Computed values

Cu2HgSiS4 [Pmn21], Pd on Cu's site / the study of a defect (r2SCAN, against HSE06's band edges) / E_form (mid-gap Fermi level, growth conditions favoring the defect): 1.18 eV
BiSbSiZn [R3m] / r2SCAN+rVV10 / formation energy per atom: 0.22 eV atom⁻¹